Simulation summary

RbK2GdCr2O8 (C2, #5) was studied in r²SCAN+U, where its NV (300 K) equals 5.4e+20 cm⁻³, its spacing between the uppermost valence band and the next one of like spin equals 0.05 eV and its depth of the opposite-spin valence-band top below the VBM equals 2.19 eV.